Simulation summary

Crystal	Case	Theory	Remark	Result
α-cristobalite SiO2(101) surface with 4.9 single silanol groups per nm²	band of the bend of OH bonded to Hf (2 modes per cell) at the reacting site after the step Hf-O-H* + SiH3(NiPr2) → Hf-O-SiH3* + HNiPr2 (earlier: HfCl4 binds at O-H and loses Cl as HCl, then H2O replaces the grafted group's Cl with OH, releasing HCl (three times)), cell area 1.6 nm²	GGA-PBEsol	such values missed their lab check in r2SCAN+rVV10; the product may have lower forms; less sure, as it couples to atoms that were held	harmonic wavenumber (intensity-weighted mean) 646 cm-1
Si(100)-(2×1), with one OH and one H on each dimer, and every OH on the same side of the row	band of the bend of OH bonded to Si (mixed with the rock of CH3 bonded to N; one mode per cell) at the reacting site after the step O-H* + Hf(NEtMe)4 → O-Hf(NEtMe)3* + HNEtMe, 1.2 nm² cell	r²SCAN+rVV10	the product may have lower forms	harmonic wavenumber 1091 cm-1; harmonic wavenumber with D in place of H 784 cm-1